We ran WC on KYO<sub>2</sub> [R-3m, No. 166] and found that its formation energy is -3.0 eV per atom.